Computed values

AlBN2 (space group P-6m2) | rev-vdW-DF2 | hole effective mass (harmonic mean over directions) 1.730 m0
FeCo3Ni2 (space group P3m1) | EAM (force field) (remark: without LO-TO splitting) | ω_max(Γ) 311 cm^-1
CdHgZn2Te4 (cadmium mercury zinc telluride) (space group Cm) | PBE+D3(BJ) | hole effective mass (harmonic mean over directions) 0.117 m0
Mg4CaO5 (magnesium calcium oxide) (space group Immm) | DFT-LDA (remark: without LO-TO splitting) | ω_max(Γ) 642 cm^-1
BN (space group P-6m2) | rev-vdW-DF2 | cell length a 2.511 Å | c-axis lattice parameter 6.478 Å | density ρ 2.331 g/cm^3 | mean nearest-neighbor separation 1.449 Å; vs experiment: a = 2.504, c = 6.674 Å (α-BN, graphite type); BN (hexagonal B12): density = 2.25 g/cm³ (X-ray density)
CeTe3 (cerium telluride), two-dimensional crystal, biaxially strained in plane by +2% | DFT-LDA | mean nearest-neighbor separation 3.155 Å | vertical distance between the top and bottom atoms 8.784 Å | minimum first-shell distance around Te 3.124 Å | d_max from Te to its first coordination shell 3.245 Å
TiGeN2O (space group Cm), under +4.5% shear between [001] and [010] | r²SCAN | theoretical min. direct gap 2.465 eV
Zr3Si2 (zirconium silicide) (space group P4/mbm) | r²SCAN | density ρ 5.853 g/cm^3 | mean nearest-neighbor separation 2.649 Å | cell length a 7.105 Å | c-axis lattice parameter 3.707 Å | average first-shell bond length around the Zr site 2.811 Å; vs experiment: density = 5.9 g/cm³ (tetragonal, theoretical density), a = 7.082 Å (U3Si2 type)
NaH6TeO6F (space group R3), -0.8% uniaxial strain along [0001] | GGA-PBE | energy relative to the unstrained structure 0.145 meV per atom | axial stress under uniaxial loading (tensile positive) -0.427 GPa
WMo3N4 (tungsten molybdenum nitride) (space group P2/m), +2% [010] uniaxial strain | r²SCAN | near-Fermi-level density of states (DOS, window half-width ≈ 0.2 eV) 0.416 states/eV per atom
SbO (space group Pm-3m) | PET-OMat-S (machine-learned potential) | volume per atom 17.0 Å³ per atom
Cs2Zn3ZrF12 (cesium zinc zirconium fluoride) (space group R-3m), (0001) biaxial strain, ε = +1.2% | GGA-PBE | energy relative to the unstrained structure 1.424 meV per atom | direction-averaged in-plane stress σ_ip (positive for tension) 1.052 GPa
HgZn3S4 (mercury zinc sulfide) (space group P3m1), (10-10) biaxial strain, ε = -2% | Stillinger-Weber (force field) | energy relative to the unstrained structure 6.483 meV per atom | direction-averaged in-plane stress σ_ip (positive for tension) -2.539 GPa
Ni3Zn3GaSb (nickel zinc gallium antimonide) (space group Amm2), (001) biaxial strain, ε = -1.2% | GGA-PBEsol | d_max from Ga to its first coordination shell 2.959 Å | strain perpendicular to the (001) plane 1.862 %
FePt2Ni3 (space group P4/mmm) | GGA-PBEsol | volume per atom 12.2 Å³ per atom
InSbSe2Te (space group R3m) | DFT-LDA (remark: without LO-TO splitting) | ω_max(Γ) 189 cm^-1